Simulation summary

Within rMS-RPBEl, the (110) surface of CaLaPdAu (space group F-43m) (5.1 Å film) (remark: doubtful: it includes the strain energy of another functional's geometry) is found to have a γ_surf of 0.6 J/m^2.
the Ti4CoGe3(101) surface (space group I4/mcm, No. 140) (film 6.6 angstroms in thickness) was studied in hybrid DFT (HSE06) (remark: doubtful: it includes the strain energy of another functional's geometry), where its γ_surf equals 1.9 J/m^2.
the CaIr2SiGe(100) surface (space group I4mm, No. 107) (film 6.2 angstroms in thickness) was studied in DFT (r2SCAN), where its γ_surf equals 1.8 J/m^2.
Within HISS, the (100) surface of Sr2Cu3O5 (space group Cmmm) (3.9 Å film) (remark: doubtful: it includes the strain energy of another functional's geometry) is found to have a γ_surf of 1.0 J/m^2.
Within DFT (LDA), the (010) surface of Ba2In (space group Pnma) (11.7 Å film) (remark: doubtful: it includes the strain energy of another functional's geometry) is found to have a γ_surf of 0.5 J/m^2.
the Sc3Zr2Co2(001) surface (space group C2/m, No. 12) (film 7.4 angstroms in thickness) was studied in DFT-PBEsol, where its γ_surf equals 1.6 J/m^2.
Within DFT-PBEsol, the Ni2InTe(010) surface (space group Pbcm, No. 57) (film 10.2 angstroms in thickness) is found to have a γ_surf of 0.9 J/m^2.
the Ti2Ni2AlBi(110) surface (space group I-42d, No. 122) (film 8.3 angstroms in thickness) was studied in HISS+SOC (remark: doubtful: it includes the strain energy of another functional's geometry), where its γ_surf equals 1.9 J/m^2.
the GdPd2Si(100) surface (space group Pnma, No. 62) (film 3.7 angstroms in thickness) was studied in MACE-MPA-0 (machine-learned potential), where its γ_surf equals 1.5 J/m^2.
Within HISS, the ordered Hf0.5Ti1.5Cu(110) surface (space group P4mm, No. 99) (film 4.2 angstroms in thickness) (remark: doubtful: it includes the strain energy of another functional's geometry) is found to have a γ_surf of 2.1 J/m^2.
Within MACE-MPA-0 (machine-learned potential), the (10-11) surface of Ti2Cr2C3 (space group R-3m) (5.1 Å film) is found to have a γ_surf of 3.1 J/m^2.
Within AM05, the FePt2Ni(100) surface (space group I-4m2, No. 119) (film 9.3 angstroms in thickness) (remark: doubtful: it includes the strain energy of another functional's geometry) is found to have a γ_surf of 2.5 J/m^2.
Within HISS, the (100) surface of Ti2Pd2In (space group P4/mbm) (3.7 Å film) (remark: doubtful: it includes the strain energy of another functional's geometry) is found to have a γ_surf of 1.6 J/m^2.
the LaCO(010) surface (space group C2/m, No. 12) (film 7.9 angstroms in thickness) was studied in MACE-MPA-0 (machine-learned potential), where its γ_surf equals 0.9 J/m^2.
Within hybrid DFT (HSE06), the (100) surface of V10Co (space group C2/m) (10.4 Å film) (remark: doubtful: it includes the strain energy of another functional's geometry) is found to have a γ_surf of 3.0 J/m^2.
the Au3Ag2CuIn2(010) surface (space group Cm, No. 8) (film 7.5 angstroms in thickness) was studied in hybrid DFT (HSE06) (remark: doubtful: it includes the strain energy of another functional's geometry), where its γ_surf equals 0.6 J/m^2.
Within DFT-PBEsol, the CaPdAgSi2(100) surface (space group I-4m2, No. 119) (film 10.5 angstroms in thickness) is found to have a γ_surf of 1.2 J/m^2.
Within AM05, the (11-20) surface of TiHf2NbC4 (space group R3m) (8.0 Å film) (remark: doubtful: it includes the strain energy of another functional's geometry) is found to have a γ_surf of 3.7 J/m^2.
the Mg2NiAg(110) surface (space group P4/mmm, No. 123) (film 15.2 angstroms in thickness) was studied in DFT-PBEsol, where its γ_surf equals 1.2 J/m^2.
Within vdW-DF3-opt2, the TiIrPt(11-20) surface (space group P6_3/mmc, No. 194) (film 8.7 angstroms in thickness) (remark: doubtful: it includes the strain energy of another functional's geometry) is found to have a γ_surf of 2.2 J/m^2.
Within DFT-PBEsol, the (10-10) surface of La3Pd2CuIn3 (space group P-62m) (19.7 Å film) is found to have a γ_surf of 1.2 J/m^2.
The (100) surface of Rb2KOCl (space group Cmcm) (8.2 Å film) was studied in vdW-DF3-opt2 (remark: doubtful: it includes the strain energy of another functional's geometry), where its γ_surf equals 0.4 J/m^2.
Within PET-MAD-S 1.6 (machine-learned potential), the (311) surface of Po (space group Pm-3m) (8.0 Å film) is found to have a γ_surf of 0.3 J/m^2.
Within PET-OMAD-S (machine-learned potential), the Y2SSeH2(11-20) surface (space group P-3m1, No. 164) (film 7.5 angstroms in thickness) is found to have a γ_surf of 1.2 J/m^2.
the FeCo5Ni2(100) surface (space group I4/mmm, No. 139) (film 5.2 angstroms in thickness) was studied in WC (remark: doubtful: it includes the strain energy of another functional's geometry), where its γ_surf equals 3.2 J/m^2.
Within hybrid DFT (HSE06), the VW4Si10(010) surface (space group Fmmm, No. 69) (film 7.8 angstroms in thickness) (remark: doubtful: it includes the strain energy of another functional's geometry) is found to have a γ_surf of 2.8 J/m^2.
the CaNiSi2(11-20) surface (space group P6_3/mmc, No. 194) (film 9.6 angstroms in thickness) was studied in DFT (LDA) (remark: doubtful: it includes the strain energy of another functional's geometry), where its γ_surf equals 1.4 J/m^2.
the Ti6TaIn5(010) surface (space group Cmmm, No. 65) (film 13.1 angstroms in thickness) was studied in OFR2 (remark: doubtful: it includes the strain energy of another functional's geometry), where its γ_surf equals 1.3 J/m^2.
Within DFT-PBEsol, the CsCdInP2(100) surface (space group C2/m, No. 12) (film 13.7 angstroms in thickness) is found to have a γ_surf of 0.3 J/m^2.
Within rMS-RPBEl, the Ca2MgO3(001) surface (space group Immm, No. 71) (film 14.6 angstroms in thickness) (remark: doubtful: it includes the strain energy of another functional's geometry) is found to have a γ_surf of 1.3 J/m^2.
Within HISS, the Cu3Au-type PtNi3(311) surface (film 5.4 angstroms in thickness) (remark: doubtful: it includes the strain energy of another functional's geometry) is found to have a γ_surf of 1.5 J/m^2.
Within DFT-PBEsol, the MgPtNiAl(110) surface (space group F-43m, No. 216) (film 17.0 angstroms in thickness) is found to have a γ_surf of 1.4 J/m^2.